DFT results

| compound | space group | case | functional | binding energy of a single interstitial O atom [eV] | change in cell volume induced by one extra oxygen atom [Å³] | difference in total cell magnetic moment (with minus without one interstitial O atom) [μ_B] |
|---|---|---|---|---|---|---|
| Zr6P2O | C2/m | O self-interstitial | r2SCAN meta-GGA | 5.94 | -0.2 | 0.00 |
| AgCu2SbTe4 | I-42m | O interstitial | r²SCAN+rVV10 | 0.71 | 10.0 | 0.00 |
| La2Ir2Si | C2/c | O interstitial | DFT-LDA | 4.51 | 6.2 | 0.00 |
| SiO2 | I-42d | interstitial O | r2SCAN meta-GGA | -1.88 | 32.2 | 0.00 |